{"compound": "tetragonal MnFePtNi9", "space_group": "P4mm, #99", "system": "+2% biaxial strain in the (110) plane", "method": "PBEsol", "net magnetic moment μ [μB/atom]": 1.01}